Calculated properties

Calculations on NaTlFe2Se4 in No. 5 with PBE0 (remark: doubtful) yield a calculated smallest direct gap of 2.449 eV.
Calculations on La2ZnHfO6 in R-3 with RS-DDH yield a calculated smallest direct gap of 6.444 eV.